DFT results

SrCaIr2Fe2Ge4 (C222) / PBEsol+DMFT (remark: doubtful: the result may owe much to the strain of another method's geometry) / largest lasting moment of a d shell in the paramagnet: 1.303 μB / largest instantaneous moment of a d shell: 2.091 μB / mass enhancement of the quasiparticles: 2.245
Co2AlSi (Fm-3m) / MACE-MPA-0 (machine-learned potential) / shear modulus (Hill average): 101.7 GPa / Young's modulus (Hill average): 266.3 GPa / elastic constant C11: 319.5 GPa / elastic constant C12: 189.7 GPa / elastic constant C44: 137.4 GPa / Poisson's ratio (Hill average): 0.309